| formula | system | functional | remark | result |
|---|---|---|---|---|
| surface step Ir(cyclo[CCH<sub>2</sub>CH<sub>2</sub>CHCHCH<sub>2</sub>CH<sub>2</sub>CH])(C5H4Me)* → Ir(C5H4Me)* + cyclo[CCH<sub>2</sub>CH<sub>2</sub>CHCHCH<sub>2</sub>CH<sub>2</sub>CH]* on Ir(100) | - | harmonic transition-state theory on rev-vdW-DF2 | this method missed its lab check on barriers; an adsorbate's ring lies on the surface, and has nearly left its metal; a much lower path may exist; no saddle, and the path may rise further | log₁₀ of the forward rate constant k<sub>f</sub> (s⁻¹) at 200 °C 2.4; log₁₀ of the forward rate constant k<sub>f</sub> (s⁻¹) at 300 °C 4.4; log₁₀ of the forward rate constant k<sub>f</sub> (s⁻¹) at 400 °C 5.8 |
| Sc at the Σ3 (110) twist grain boundary in bcc Mo | 1.19 solute atoms per nm² | PBEsol | the same calculation in r2SCAN missed its lab check; the solute's site lies off the boundary plane | strongest-binding-site segregation energy, relative to the most stable site in bulk Mo (negative if bound) 0.15 eV |
| wurtzite AlN | W<sub>Al</sub>, charge +1, spin 1, about C3v symmetry, nucleus: Al with 4 N at 1.87 to 1.90 Å, 3.19 Å from the atom with the most spin, mean of 6 alike | PBEsol on HSE06 geometries | the isotropic part lacks core polarization | isotropic ²⁷Al HFCC 11.3 MHz; ²⁷Al anisotropic hyperfine constant b (A∥ = a + 2b) 0.99 MHz |
| the gas-phase ligand exchange GeH2Cl2 + SiH4 → GeH3Cl + SiH3Cl | - | ωB97X-D3(BJ) | - | length of the new germanium–hydrogen bond in the first reaction product 1.53 Å; Mayer bond order between the newly bonded Ge and H atoms in the first product 0.95; charge on Ge in the first product from Hirshfeld population analysis 0.33 e; d(Si–Cl) of the new bond in the second product 2.05 Å; Mayer bond order of the new Si-Cl bond in the second product 1.13; q<sub>Hirshfeld</sub>(Si) in product 2 0.34 e |
| amorphous Si<sub>2</sub>N<sub>2</sub>O slab with 1.7 NH<sub>2</sub>/nm², 3.4 OH/nm² and 3.4 NH/nm² on its surface | C atom (bonded to 3 H and O; one of 4 alike) of intact adsorbed Hf(OMe)4, coverage 0.85 per nm² | PBEsol ΔSCF on r²SCAN+rVV10 geometries | not checked against measurements; one small patch, and a learned potential made the glass; the surface is metastable, as it has a lower form | binding-energy shift of the C 1s photoemission line relative to C attached to 3 H and one O in gaseous tetramethoxyhafnium -0.81 eV |
| In-Zn-O in the amorphous phase (In:Zn at. ratio 1:2) | In atom (bonded to 5 O; 3.22 Å from the defect) at an O vacancy with two H 4.1 and 4.2 Å away (charge 0; as two H on metals; the missing O was bonded to 4 In; the metals nearest to the vacant site are In at 2.3 Å, In at 2.6 Å, In at 2.6 Å, In at 2.8 Å and Zn at 3.0 Å) | LAK on r²SCAN geometries | such values missed their lab check, which had only other elements; a learned potential made the glass | nuclear quadrupole interaction constant C_Q(¹¹⁵In) -281 MHz |
| TiO<sub>2</sub> (rutile, P4₂/mnm, clean (110) surface) | ligand transfer O* + Hacnac → O-H* + acnac* (acnac = 4-iminopent-2-en-2-olate), which hands acnac to a top Ti atom (originally bonded to 5 O), 1.15 nm² cell | r²SCAN+rVV10 | not checked against measurements; sensitive to the slab's thickness | reaction barrier with respect to the adsorbed reactant 0.63 eV; energy of the transition state relative to the isolated reactants -1.49 eV; reverse reaction barrier 0.31 eV |
| RuCl4 on CO/Ru(0001) at a precoverage of 7.9 CO/nm² | surface cell area 1.02 nm² | rev-vdW-DF2 | - | q<sub>ads</sub> (Bader) -0.82 e; change in work function due to adsorption -0.10 eV; highest harmonic wavenumber of the adsorbate 398 1/cm |
| initially clean rutile GeO<sub>2</sub>(110) with 1.9 O atoms per nm² each replaced by 2 Br atoms | reaction O(surface) + Br2(g) → 2 Br(surface) + 1/2 O2(g), 1.07 nm² cell | RPBE//r²SCAN+rVV10 | not checked against measurements; sensitive to the slab's thickness | avg. reaction energy, zero to current coverage 1.00 eV |
| the reaction CH3NCH2* → CH3NCH* + H* on Al-terminated Ni2Al3(10-11) | - | optB88-vdW//rev-vdW-DF2 | the same calculation in rev-vdW-DF2 missed its lab check | energy barrier for the surface reaction from the adsorbed initial state 0.68 eV; transition-state energy relative to the gas-phase reactant -1.91 eV |
| p(2×2) asymmetric-dimer phase of bare Si(100) | band of the torsion of CH3 bonded to N (mixed with the motion of the slab's own bonds; 3 modes per cell) at the reacting site after the step HfCp(NMe2)3 → Hf(C5H5)(NMe2)2* + NMe2*, 1.2 nm² cell | PBEsol | not checked against measurements; the product may have lower forms; less sure, as it couples to atoms that were held | surface-normal component of the infrared intensity per cell 0.8 km/mol |
| amorphous In-Ga-Zn oxide (In:Ga:Zn = 2:3:1) | O atom (neighbours Ga at 1.80 Å (which has 4 O), In at 2.09 Å (5 O), In at 2.15 Å (5 O); 3.24 Å from the defect) at an O vacancy (charge +2; the missing O was bonded to 2 Ga and 1 Zn; nearest metals Ga at 1.7 Å, Ga at 2.3 Å, Zn at 2.5 Å, Ga at 3.4 Å and Zn at 3.7 Å) | r²SCAN ΔSCF | not checked against measurements; a learned potential made the glass; includes a lasting rearrangement of the glass; without the cell's charged background, about 0.2 eV higher per unit of positive charge | XPS chemical shift ΔE<sub>b</sub> of the O 1s level relative to its mean in the defect-free film 0.11 eV |